* LaCo2AlO5 [P-1]: HSE calculated E<sub>gap</sub> 3.62 eV
* Mg<sub>2</sub>BN<sub>2</sub>F [R-3m]: HSE calculated E<sub>gap</sub> 4.28 eV
* Pd<sub>6</sub>Se [Pnma]: r²SCAN calculated E<sub>gap</sub> 0.00 eV
* MgTa<sub>2</sub>N<sub>4</sub> [P2/c]: r²SCAN calculated E<sub>gap</sub> 0.52 eV
* FeRuO<sub>4</sub> [Cmmm]: HSE calculated E<sub>gap</sub> 0.61 eV
* NaNdF<sub>4</sub> [P3]: r2SCAN0 (remark: 4f levels left out) calculated E<sub>gap</sub> 10.98 eV
* Li(CF4)3(PF6) [P-1]: GW (G0W0 from r2SCAN) calculated E<sub>gap</sub> 13.57 eV
* Fe<sub>3</sub>AlO<sub>6</sub> [R3]: HSE calculated E<sub>gap</sub> 3.41 eV
* ordered Hf<sub>0.5</sub>Zr<sub>0.5</sub>O<sub>2</sub> [Cmmm]: HSE calculated E<sub>gap</sub> 5.37 eV
* FeWO<sub>4</sub>Cl [P4/nmm]: r2SCAN+U+rVV10 calculated E<sub>gap</sub> 2.71 eV
* ClF3 [Cmc21]: HSE calculated E<sub>gap</sub> 4.75 eV
* HgAs4 [P21/c]: HSE calculated E<sub>gap</sub> 0.54 eV